Computed values

ordered RuNiGe₀.₅Si₀.₅ [P4mm, No. 99] | DFT (PBEsol) | enthalpy of formation: -0.29 eV atom⁻¹
HfTi2Ga [Pmmm] | DFT (PBEsol) | enthalpy of formation: -0.25 eV atom⁻¹
CaAl₂Si₂O₈ [P-3, No. 147] | MACE-MPA-0 (machine-learned potential) | enthalpy of formation: -3.17 eV atom⁻¹ [experimental value: CaAl2Si2O8 (anorthite, P-1): formation enthalpy -4230.7 kJ/mol (298 K)]
CdIn₄P₄Se [R3m, No. 160] | r2SCAN+rVV10 | enthalpy of formation: -0.42 eV atom⁻¹
BaRh₂Sb₂ [I4/mmm, No. 139] | TM | enthalpy of formation: -0.70 eV atom⁻¹
ordered Sr₀.₅Ca₀.₅Mg₂SiSn [Amm2, No. 38] | r2SCAN meta-GGA | enthalpy of formation: -0.39 eV atom⁻¹
Pb3GeO4 [I4mm] | MACE-MPA-0 (machine-learned potential) | enthalpy of formation: -1.26 eV atom⁻¹
InGeI₂Br [Cm, No. 8] | PET-MAD-S 1.6 (machine-learned potential) | enthalpy of formation: -0.59 eV atom⁻¹
Na₂HgSiSe₄ [I-42m, No. 121] | r2SCAN meta-GGA | enthalpy of formation: -0.79 eV atom⁻¹
LaGaAsF [P4/nmm] | HSE06 hybrid DFT | enthalpy of formation: -1.83 eV atom⁻¹
SnTi₂S₂Se₄ [C2, No. 5] | optB86b-vdW (remark: doubtful: it includes the strain energy of another functional's geometry) | enthalpy of formation: -0.91 eV atom⁻¹
BaIrH₆ [R-3m, No. 166] | HSE06 hybrid DFT | enthalpy of formation: -0.16 eV atom⁻¹
ordered AlAs₀.₅Sb₀.₅ [R3m, No. 160] | RPA@r2SCAN | enthalpy of formation: -0.46 eV atom⁻¹
LaYW₂N₆ [Amm2, No. 38] | PET-OMAD-S (machine-learned potential) | enthalpy of formation: -0.96 eV atom⁻¹
PbCd3S4 [Cm] | r2SCAN meta-GGA | enthalpy of formation: -0.72 eV atom⁻¹
NaInSiF₆ [P312, No. 149] | r2SCAN meta-GGA | enthalpy of formation: -3.02 eV atom⁻¹
TlGa₃Al₂As₆ [P3m1, No. 156] | r2SCAN meta-GGA | enthalpy of formation: -0.39 eV atom⁻¹
HfMoSe₂Te₂ [P-6m2, No. 187] | rev-vdW-DF2 | enthalpy of formation: -0.55 eV atom⁻¹
Nb₂W₃Mo₄ [P-3m1, No. 164] | optB88-vdW (remark: doubtful: it includes the strain energy of another functional's geometry) | enthalpy of formation: -0.08 eV atom⁻¹
K₂PbSnAs₂ [P3m1, No. 156] | DFT-LDA | enthalpy of formation: -0.40 eV atom⁻¹
W3TiSi8 [P4/mmm] | PET-OMAD-S (machine-learned potential) | enthalpy of formation: -0.47 eV atom⁻¹
W₂Re [Cmmm, No. 65] | BLYP (remark: doubtful: it includes the strain energy of another functional's geometry) | enthalpy of formation: 0.09 eV atom⁻¹
K₃YI₆ [R-3, No. 148] | DFT (PBEsol) | enthalpy of formation: -1.62 eV atom⁻¹
Hf₂Si₃C₅ [I-4m2, No. 119] | HSE06 hybrid DFT | enthalpy of formation: -0.14 eV atom⁻¹
TaNiAs [P6₃/mmc, No. 194] | DFT (PBEsol) | enthalpy of formation: -0.32 eV atom⁻¹
Li2TlAsI6 [R-3] | HSE06 hybrid DFT | enthalpy of formation: -0.82 eV atom⁻¹
LaScP₂ [R-3m, No. 166] | PET-OMAD-S (machine-learned potential) | enthalpy of formation: -1.44 eV atom⁻¹
CaB2C2 [I4/mcm] | DFT-LDA | enthalpy of formation: -0.39 eV atom⁻¹
RbTlIn₂Cl₄ [P2/m, No. 10] | r2SCAN meta-GGA | enthalpy of formation: -1.30 eV atom⁻¹
Si₃GeSn₂ [I-4m2, No. 119] | r2SCAN meta-GGA | enthalpy of formation: 0.14 eV atom⁻¹
ordered Zr₀.₅Hf₀.₅Ru [P4/mmm, No. 123] | PET-OMat-S (machine-learned potential) | enthalpy of formation: -0.72 eV atom⁻¹
MgAg₂SnTe₄ [I-42m, No. 121] | HSE06 hybrid DFT (remark: doubtful: it includes the strain energy of another functional's geometry) | enthalpy of formation: -0.43 eV atom⁻¹